First-principles data

Crystal	Case	Method	Remark	Result
amorphous SiO2 surface with an OH density of 4.1 nm⁻²	reaction O-H* + AlCl3 → O-AlCl2* + HCl, 1.45 nm² cell, gas at 10 Pa	transition-state theory on rev-vdW-DF2//r2SCAN+rVV10	this method missed its lab check on sticking probabilities; one patch of a glass that a learned potential made; the adsorbed and transition states count from slightly different forms of the surface; the slab has a lower form	Arrhenius activation energy of the reaction from the adsorbed state (250 °C) 0.59 eV; log10 of the rate constant of the reaction from the adsorbed state in s⁻¹ (250 °C) 6.1
a-Si3N4 with 4.3 NH2/nm² and 4.3 NH/nm²	reaction N-H* + Ru(EtCp)2 → N-Ru(EtCp)* + EtCpH (Ru(EtCp)2 = bis(ethylcyclopentadienyl)ruthenium) at a full inhibitor layer of acetylacetone (enol) (bound by Hacac + NH2* → C5H7O2* + NH3; 3.4 per nm²), 1.16 nm² cell, gas at 10 Pa	transition-state theory on HSE06-D3(BJ)//r2SCAN+rVV10	not checked against measurements; from a constrained structure, not a true saddle; its edge-sharing tetrahedra may be unusually reactive; one patch of a glass that a learned potential made; the slab has a lower form; with estimated vibrations	Arrhenius activation energy of the reaction from the adsorbed state (250 °C) 6.61 eV; log10 of the rate constant of the reaction from the adsorbed state in s⁻¹ (250 °C) -50.7; log10 of the reaction probability per collision (250 °C) -62.7